When Ge2PbC2 in C2/m is calculated with DFT-r2SCAN, the density is 7.854 g/cm³, the mean distance to the nearest neighbour is 1.931 Å, the lattice constant a is 14.50 Å, the lattice constant b is 2.994 Å, the lattice constant c is 8.164 Å and the β of the conventional cell is 116.0 °.
When ZnFe2CrO6 in R3 is calculated with DFT-PBEsol, the density is 5.684 g/cm³, the mean distance to the nearest neighbour is 1.899 Å, the lattice constant a is 4.912 Å, the lattice constant c is 13.63 Å and the mean distance from the Fe site to its 6 nearest neighbours is 1.961 Å.
We ran DFT-r2SCAN on ordered Mg0.25Cd0.25Zn0.5Se in I-4m2 and found that its density is 5.929 g/cm³, its mean distance to the nearest neighbour is 2.638 Å, its lattice constant a is 5.490 Å, its lattice constant c is 10.84 Å and its mean distance from the Se site to its 6 nearest neighbours is 2.735 Å.
We ran DFT-PBEsol on TaMnNi2 in P4/mmm and found that its density is 12.09 g/cm³, its mean distance to the nearest neighbour is 2.545 Å, its lattice constant a is 3.600 Å, its lattice constant c is 3.745 Å and its mean distance from the Mn site to its 12 nearest neighbours is 2.580 Å.
We ran DFT-PBEsol on NaHg2GaS4 in Ama2 and found that its density is 5.340 g/cm³, its mean distance to the nearest neighbour is 2.376 Å, its lattice constant a is 8.011 Å, its lattice constant b is 8.065 Å and its lattice constant c is 11.98 Å.
When NaGaAsH in P63mc is calculated with DFT-r2SCAN, the density is 3.819 g/cm³, the mean distance to the nearest neighbour is 2.035 Å, the lattice constant a is 3.968 Å, the lattice constant c is 10.76 Å and the mean distance from the As site to its 3 nearest neighbours is 2.454 Å.
We ran DFT-r2SCAN on V3O in I-42m and found that its density is 6.260 g/cm³, its mean distance to the nearest neighbour is 2.096 Å, its lattice constant a is 9.333 Å, its lattice constant c is 4.113 Å and its mean distance from the O site to its 8 nearest neighbours is 2.253 Å.
We ran DFT-r2SCAN on Al6W5Ru in Immm and found that its density is 10.84 g/cm³, its mean distance to the nearest neighbour is 2.615 Å, its lattice constant a is 4.063 Å, its lattice constant b is 7.810 Å, its lattice constant c is 11.41 Å and its mean distance from the Al site to its 8 nearest neighbours is 2.728 Å.
We ran r2SCAN+D3(BJ) on MnNbS4 in P2/m and found that its density is 3.875 g/cm³, its mean distance to the nearest neighbour is 2.395 Å, its lattice constant a is 5.913 Å, its lattice constant b is 3.427 Å, its lattice constant c is 6.122 Å and its β of the conventional cell is 107.5 °.
When RuCu3Al in I4mm is calculated with DFT-PBEsol, the density is 8.642 g/cm³, the mean distance to the nearest neighbour is 2.483 Å, the lattice constant a is 2.928 Å, the lattice constant c is 14.28 Å and the mean distance from the Ru site to its 14 nearest neighbours is 2.706 Å.
When AgZn2GaS4 in Aem2 is calculated with DFT-HSE06, the density is 4.349 g/cm³, the mean distance to the nearest neighbour is 2.324 Å, the lattice constant a is 7.748 Å, the lattice constant b is 7.663 Å and the lattice constant c is 11.23 Å.
When Sr2MgGa3 in Cm is calculated with DFT-r2SCAN, the density is 4.481 g/cm³, the mean distance to the nearest neighbour is 2.901 Å, the lattice constant a is 11.24 Å, the lattice constant b is 4.711 Å, the lattice constant c is 7.866 Å and the β of the conventional cell is 133.3 °.